DFT results

HSE06 on r2SCAN geometries predicts that an H atom (no metal; nearest O at 2.23 and 2.35 Å) with the most spin in its sphere at interstitial H (charge 0; as unbonded H; nearest metals Ga at 2.4 Å, Ga at 2.7 Å, Ga at 2.8 Å, Ga at 2.9 Å and Ga at 3.0 Å) in glassy Ga₂O₃ (remark: a learned potential made the glass; this form is never the stable one in HSE06) has an isotropic ¹H HFCC of 1353 MHz, a ¹H hyperfine interaction along the principal axis of weakest coupling of 1348 MHz, an intermediate-magnitude principal value of the ¹H hyperfine tensor of 1353 MHz and a largest-magnitude principal value of the ¹H hyperfine tensor of 1359 MHz.
r²SCAN gives an H that isn't a hydroxyl's at an O vacancy holding one H (charge 0; with one electron trapped on metals) in amorphous InGaZnO₄ generated with a cooling rate of 270 K/ps (remark: not checked against measurements; a learned potential made the glass; such forms are almost never the stable ones; some sites may ionize in a larger cell; some sites aren't minima in HSE06) a site-averaged isotropic hyperfine constant of ¹H (11 sites) of 32 MHz, a minimum isotropic ¹H hyperfine coupling constant over 11 sites of 5 MHz, an isotropic ¹H HFCC (max. of 11 sites) of 138 MHz and a SD (1σ) of ¹H a_iso over 11 sites of 39 MHz.
LAK on r2SCAN geometries gives an H atom (neighbours In at 2.19 Å (which has 5 O); nearest O at 2.55 and 2.68 Å; H at 0.787 Å) at an O vacancy holding two H (charge +1; as H2; the missing O was bonded to 2 In and 2 Zn; nearest metals In at 2.1 Å, Zn at 2.3 Å, In at 2.6 Å, Zn at 3.0 Å and Ga at 3.4 Å) in amorphous In-Ga-Zn oxide (In:Ga:Zn = 1:1:2) (remark: not checked against measurements; a learned potential made the glass; it may ionize in a larger cell; this form is never the stable one in HSE06) an isotropic ¹H HFCC of -26.5 MHz, a ¹H hyperfine interaction along the principal axis of weakest coupling of 1.5 MHz, an intermediate-magnitude principal value of the ¹H hyperfine tensor of -39.7 MHz and a largest-magnitude principal value of the ¹H hyperfine tensor of -41.2 MHz.
r²SCAN predicts that an H atom (neighbours Zn at 1.76 Å (which has 3 O), Zn at 1.80 Å (4 O); nearest O at 2.22 and 2.30 Å) with the most spin in its sphere at interstitial H (charge 0; as H on metal; nearest metals Zn at 1.8 Å, Zn at 1.8 Å, Ga at 2.4 Å, Ga at 2.7 Å and Zn at 3.0 Å) in amorphous In-Ga-Zn oxide (In:Ga:Zn = 1:3:6) (remark: a learned potential made the glass; the structure isn't a minimum in HSE06; this form is never the stable one in HSE06) has an isotropic ¹H HFCC of 832 MHz, a ¹H hyperfine interaction along the principal axis of weakest coupling of 831 MHz, an intermediate-magnitude principal value of the ¹H hyperfine tensor of 832 MHz and a largest-magnitude principal value of the ¹H hyperfine tensor of 834 MHz.
HSE06 on r2SCAN geometries predicts that an H atom (neighbours Zn at 1.72 Å (which has 3 O), Zn at 1.79 Å (3 O); nearest O at 2.58 and 2.65 Å) with the most spin in its sphere at interstitial H (charge 0; as H on metal; nearest metals Zn at 1.7 Å, Zn at 1.8 Å, Ga at 2.9 Å, In at 3.0 Å and Zn at 3.1 Å) in amorphous phase of In-Ga-Zn-O with 5:1:6 cation stoichiometry (remark: a learned potential made the glass; the structure isn't a minimum in HSE06; this form is never the stable one in HSE06) has an isotropic ¹H HFCC of 707 MHz, a ¹H hyperfine interaction along the principal axis of weakest coupling of 705 MHz, an intermediate-magnitude principal value of the ¹H hyperfine tensor of 707 MHz and a largest-magnitude principal value of the ¹H hyperfine tensor of 709 MHz.
HSE06 on r2SCAN geometries predicts that an H atom (neighbours Zn at 1.71 Å (which has 3 O), Zn at 1.72 Å (4 O); nearest O at 2.35 and 2.70 Å) at an O vacancy holding two H (charge +1; as two H on metals; the missing O was bonded to 4 Zn; nearest metals Zn at 1.8 Å, Zn at 1.9 Å, Zn at 2.3 Å, Zn at 2.4 Å and Zn at 3.1 Å) in amorphous In-Zn-O with In:Zn = 1:5 (remark: a learned potential made the glass; the structure isn't a minimum in HSE06; this form is never the stable one in HSE06) has an isotropic ¹H HFCC of 625 MHz, a ¹H hyperfine interaction along the principal axis of weakest coupling of 623 MHz, an intermediate-magnitude principal value of the ¹H hyperfine tensor of 624 MHz and a largest-magnitude principal value of the ¹H hyperfine tensor of 627 MHz.
LAK on r2SCAN geometries predicts that an H atom (neighbours Ga at 1.67 Å (which has 3 O), In at 2.09 Å (4 O), In at 2.43 Å (5 O); nearest O at 2.52 and 2.60 Å) at an O vacancy holding one H (charge 0; as H on metal; the missing O was bonded to 3 In and 1 Ga; nearest metals In at 2.0 Å, Ga at 2.1 Å, In at 2.2 Å, In at 2.3 Å and Zn at 3.2 Å) in amorphous phase of In-Ga-Zn-O with 3:1:2 cation stoichiometry (remark: not checked against measurements; a learned potential made the glass; it may ionize in a larger cell; this form is never the stable one in HSE06) has an isotropic ¹H HFCC of 92 MHz, a ¹H hyperfine interaction along the principal axis of weakest coupling of 86.0 MHz, an intermediate-magnitude principal value of the ¹H hyperfine tensor of 88.0 MHz and a largest-magnitude principal value of the ¹H hyperfine tensor of 101 MHz.
HSE06 on r2SCAN geometries predicts that an H atom (neighbours Zn at 1.71 Å (which has 3 O), In at 1.98 Å (5 O); nearest O at 2.46 and 2.57 Å) at interstitial H (charge 0; as H on metal; nearest metals Zn at 1.7 Å, In at 2.0 Å, Zn at 2.7 Å, In at 2.8 Å and Zn at 3.2 Å) in amorphous phase of In-Ga-Zn-O with 1:1:4 cation stoichiometry (remark: a learned potential made the glass; the structure isn't a minimum in HSE06; this form is never the stable one in HSE06) has an isotropic ¹H HFCC of 621 MHz, a ¹H hyperfine interaction along the principal axis of weakest coupling of 619 MHz, an intermediate-magnitude principal value of the ¹H hyperfine tensor of 621 MHz and a largest-magnitude principal value of the ¹H hyperfine tensor of 622 MHz.
r²SCAN predicts that an H atom (neighbours Zn at 1.64 Å (which has 3 O); nearest O at 2.26 and 2.38 Å; H at 2.12 Å) with the most spin in its sphere at an O vacancy holding two H (charge +1; as two H on metals; the missing O was bonded to 2 Ga and 2 Zn; nearest metals Ga at 2.0 Å, Zn at 2.0 Å, Zn at 2.3 Å, Ga at 2.4 Å and Ga at 3.3 Å) in amorphous Ga-Zn oxide (Ga:Zn = 5:1) (remark: a learned potential made the glass; this form is never the stable one in HSE06) has an isotropic ¹H HFCC of 809 MHz, a ¹H hyperfine interaction along the principal axis of weakest coupling of 807 MHz, an intermediate-magnitude principal value of the ¹H hyperfine tensor of 810 MHz and a largest-magnitude principal value of the ¹H hyperfine tensor of 812 MHz.
r²SCAN gives an H atom (neighbours In at 2.25 Å (which has 4 O); nearest O at 2.32 and 2.63 Å) with the most spin in its sphere at interstitial H (charge 0; as H on metal; nearest metals In at 2.2 Å, Ga at 2.7 Å, Ga at 2.9 Å, Zn at 3.0 Å and Zn at 3.0 Å) in amorphous phase of In-Ga-Zn-O with 1:3:2 cation stoichiometry (remark: a learned potential made the glass; this form is never the stable one in HSE06) an isotropic ¹H HFCC of 1226 MHz, a ¹H hyperfine interaction along the principal axis of weakest coupling of 1224 MHz, an intermediate-magnitude principal value of the ¹H hyperfine tensor of 1225 MHz and a largest-magnitude principal value of the ¹H hyperfine tensor of 1228 MHz.
LAK on r2SCAN geometries predicts that an H atom (neighbours Ga at 1.63 Å (which has 4 O), Zn at 1.86 Å (4 O); nearest O at 2.52 and 2.54 Å) at an O vacancy holding one H (charge 0; as H on metal; the missing O was bonded to 2 Ga and 1 Zn; nearest metals Zn at 1.8 Å, Ga at 1.9 Å, Zn at 2.5 Å, Ga at 2.8 Å and Ga at 3.3 Å) in amorphous Ga-Zn-O with Ga:Zn = 1:1 (remark: not checked against measurements; a learned potential made the glass; this form is never the stable one in HSE06) has an isotropic ¹H HFCC of 6.6 MHz, a ¹H hyperfine interaction along the principal axis of weakest coupling of 5.5 MHz, an intermediate-magnitude principal value of the ¹H hyperfine tensor of 5.6 MHz and a largest-magnitude principal value of the ¹H hyperfine tensor of 8.8 MHz.
r²SCAN gives an H atom (neighbours Zn at 1.71 Å (which has 3 O), Zn at 1.72 Å (3 O); nearest O at 2.60 and 2.62 Å) at an O vacancy holding one H (charge 0; as H on metal; the missing O was bonded to 1 Ga and 3 Zn; nearest metals Ga at 1.7 Å, Zn at 2.0 Å, Zn at 2.0 Å, Zn at 2.2 Å and Zn at 3.1 Å) in amorphous Ga-Zn oxide (Ga:Zn = 1:5) (remark: not checked against measurements; a learned potential made the glass; this form is never the stable one in HSE06) an isotropic ¹H HFCC of 87.5 MHz, a ¹H hyperfine interaction along the principal axis of weakest coupling of 84.2 MHz, an intermediate-magnitude principal value of the ¹H hyperfine tensor of 84.4 MHz and a largest-magnitude principal value of the ¹H hyperfine tensor of 93.7 MHz.
LAK on r2SCAN geometries gives an H atom (neighbours Zn at 1.86 Å (which has 3 O), In at 1.93 Å (5 O), In at 2.23 Å (5 O); nearest O at 2.35 and 2.56 Å) at an O vacancy holding one H (charge 0; as H on metal; the missing O was bonded to 2 In and 2 Zn; nearest metals Zn at 1.9 Å, In at 2.1 Å, In at 2.3 Å, Zn at 2.4 Å and Ga at 2.7 Å) in amorphous phase of In-Ga-Zn-O with 2:1:2 cation stoichiometry (remark: not checked against measurements; a learned potential made the glass; it may ionize in a larger cell; this form is never the stable one in HSE06) an isotropic ¹H HFCC of -4 MHz, a ¹H hyperfine interaction along the principal axis of weakest coupling of -1.2 MHz, an intermediate-magnitude principal value of the ¹H hyperfine tensor of -5.1 MHz and a largest-magnitude principal value of the ¹H hyperfine tensor of -5.8 MHz.
r²SCAN gives an H atom (neighbours Zn at 1.66 Å (which has 4 O), In at 2.22 Å (5 O); nearest O at 2.16 and 2.45 Å) with the most spin in its sphere at interstitial H (charge 0; as H on metal; nearest metals Zn at 1.7 Å, In at 2.2 Å, Zn at 2.3 Å, In at 2.6 Å and Zn at 2.9 Å) in amorphous In-Zn-O with In:Zn = 1:1 (remark: a learned potential made the glass; the structure isn't a minimum in HSE06; this form is never the stable one in HSE06) an isotropic ¹H HFCC of 672 MHz, a ¹H hyperfine interaction along the principal axis of weakest coupling of 670 MHz, an intermediate-magnitude principal value of the ¹H hyperfine tensor of 673 MHz and a largest-magnitude principal value of the ¹H hyperfine tensor of 674 MHz.
HSE06 on r2SCAN geometries gives an H atom (no metal; nearest O at 2.77 and 2.83 Å; H at 0.766 Å) at an O vacancy holding two H (charge +1; as H2; the missing O was bonded to 2 In, 1 Ga and 1 Zn; nearest metals Ga at 2.0 Å, Zn at 2.6 Å, In at 2.8 Å, In at 3.1 Å and In at 3.6 Å) in amorphous In-Ga-Zn oxide (In:Ga:Zn = 3:2:1) (remark: not checked against measurements; a learned potential made the glass; it may ionize in a larger cell; this form is never the stable one in HSE06) an isotropic ¹H HFCC of -28.8 MHz, a ¹H hyperfine interaction along the principal axis of weakest coupling of -1.0 MHz, an intermediate-magnitude principal value of the ¹H hyperfine tensor of -42.4 MHz and a largest-magnitude principal value of the ¹H hyperfine tensor of -42.9 MHz.
r²SCAN predicts that an H atom (neighbours Zn at 1.78 Å (which has 4 O), Ga at 2.19 Å (5 O); nearest O at 2.11 and 2.59 Å) with the most spin in its sphere at interstitial H (charge 0; as H on metal; nearest metals Zn at 1.8 Å, Ga at 2.2 Å, In at 3.2 Å, In at 3.3 Å and Ga at 3.3 Å) in amorphous In-Ga-Zn oxide (In:Ga:Zn = 1:2:1) (remark: a learned potential made the glass; the structure isn't a minimum in HSE06; this form is never the stable one in HSE06) has an isotropic ¹H HFCC of 984 MHz, a ¹H hyperfine interaction along the principal axis of weakest coupling of 981 MHz, an intermediate-magnitude principal value of the ¹H hyperfine tensor of 986 MHz and a largest-magnitude principal value of the ¹H hyperfine tensor of 986 MHz.
r²SCAN predicts that an H that isn't a hydroxyl's at an O vacancy holding one H (charge 0; with one electron trapped on metals) in amorphous phase of In-Ga-Zn-O with 2:3:1 cation stoichiometry (remark: not checked against measurements; a learned potential made the glass; such forms are almost never the stable ones; some sites may ionize in a larger cell) has a site-averaged isotropic hyperfine constant of ¹H (8 sites) of 90 MHz, a minimum isotropic ¹H hyperfine coupling constant over 8 sites of 5 MHz, an isotropic ¹H HFCC (max. of 8 sites) of 297 MHz and a SD (1σ) of ¹H a_iso over 8 sites of 106 MHz.
LAK on r2SCAN geometries predicts that an H atom (neighbours In at 1.72 Å (which has 4 O), In at 2.18 Å (4 O); nearest O at 2.11 and 2.61 Å) at an O vacancy holding one H (charge 0; as H on metal; the missing O was bonded to 3 In and 1 Ga; nearest metals Ga at 1.6 Å, In at 2.3 Å, In at 2.5 Å, In at 3.6 Å and Ga at 3.8 Å) in amorphous phase of In-Ga-Zn-O with 3:1:1 cation stoichiometry (remark: not checked against measurements; a learned potential made the glass; it may ionize in a larger cell; this form is never the stable one in HSE06) has an isotropic ¹H HFCC of 88.7 MHz, a ¹H hyperfine interaction along the principal axis of weakest coupling of 86.5 MHz, an intermediate-magnitude principal value of the ¹H hyperfine tensor of 87.3 MHz and a largest-magnitude principal value of the ¹H hyperfine tensor of 92.3 MHz.
HSE06 on r2SCAN geometries gives an H atom (neighbours Ga at 1.54 Å (which has 3 O); nearest O at 2.74 and 2.80 Å) at an O vacancy holding one H (charge 0; as H on metal; the missing O was bonded to 2 Ga and 1 Zn; nearest metals Ga at 1.8 Å, Ga at 2.1 Å, Zn at 2.4 Å, Ga at 3.6 Å and Ga at 3.6 Å) in amorphous Ga-Zn oxide (Ga:Zn = 2:1) (remark: not checked against measurements; a learned potential made the glass; it may ionize in a larger cell; this form is never the stable one in HSE06) an isotropic ¹H HFCC of 39.3 MHz, a ¹H hyperfine interaction along the principal axis of weakest coupling of 33.6 MHz, an intermediate-magnitude principal value of the ¹H hyperfine tensor of 35.1 MHz and a largest-magnitude principal value of the ¹H hyperfine tensor of 49.3 MHz.
HSE06 on r2SCAN geometries gives an H that isn't a hydroxyl's at an O vacancy holding one H (charge 0; with one electron trapped on metals) in amorphous In-Ga oxide (In:Ga = 1:1) (remark: not checked against measurements; a learned potential made the glass; such forms are almost never the stable ones; some sites may ionize in a larger cell) a site-averaged isotropic hyperfine constant of ¹H (5 sites) of 15 MHz, a minimum isotropic ¹H hyperfine coupling constant over 5 sites of 5 MHz, an isotropic ¹H HFCC (max. of 5 sites) of 32 MHz and a SD (1σ) of ¹H a_iso over 5 sites of 10 MHz.
HSE06 on r2SCAN geometries predicts that an H atom (neighbours Zn at 1.83 Å (which has 4 O), Zn at 1.88 Å (4 O); nearest O at 2.20 and 2.26 Å) with the most spin in its sphere at interstitial H (charge 0; as H on metal; nearest metals Zn at 1.8 Å, Zn at 1.9 Å, Zn at 2.6 Å, Ga at 2.6 Å and Zn at 3.0 Å) in amorphous phase of In-Ga-Zn-O with 2:1:3 cation stoichiometry (remark: a learned potential made the glass; the structure isn't a minimum in HSE06; this form is never the stable one in HSE06) has an isotropic ¹H HFCC of 1000 MHz, a ¹H hyperfine interaction along the principal axis of weakest coupling of 999 MHz, an intermediate-magnitude principal value of the ¹H hyperfine tensor of 1000 MHz and a largest-magnitude principal value of the ¹H hyperfine tensor of 1001 MHz.
LAK on r2SCAN geometries gives an H atom (neighbours Zn at 1.85 Å (which has 4 O), Zn at 1.89 Å (5 O); nearest O at 2.27 and 2.36 Å) with the most spin in its sphere at interstitial H (charge 0; as H on metal; nearest metals Zn at 1.8 Å, Zn at 1.9 Å, Zn at 2.4 Å, In at 2.6 Å and In at 2.9 Å) in amorphous In-Zn oxide (In:Zn = 2:1) (remark: a learned potential made the glass; the structure isn't a minimum in HSE06; this form is never the stable one in HSE06) an isotropic ¹H HFCC of 814 MHz, a ¹H hyperfine interaction along the principal axis of weakest coupling of 812 MHz, an intermediate-magnitude principal value of the ¹H hyperfine tensor of 814 MHz and a largest-magnitude principal value of the ¹H hyperfine tensor of 815 MHz.
HSE06 on r2SCAN geometries predicts that an H atom (neighbours Zn at 1.67 Å (which has 3 O), Zn at 2.05 Å (4 O), In at 2.15 Å (5 O); nearest O at 2.60 and 2.61 Å) at an O vacancy holding one H (charge 0; as H on metal; the missing O was bonded to 1 In, 1 Ga and 2 Zn; nearest metals Zn at 1.7 Å, Zn at 1.9 Å, Ga at 2.2 Å, In at 2.4 Å and Ga at 3.5 Å) in amorphous In-Ga-Zn oxide (In:Ga:Zn = 1:4:1) (remark: not checked against measurements; a learned potential made the glass; this form is never the stable one in HSE06) has an isotropic ¹H HFCC of 2.3 MHz, a ¹H hyperfine interaction along the principal axis of weakest coupling of 1.1 MHz, an intermediate-magnitude principal value of the ¹H hyperfine tensor of 1.6 MHz and a largest-magnitude principal value of the ¹H hyperfine tensor of 4.3 MHz.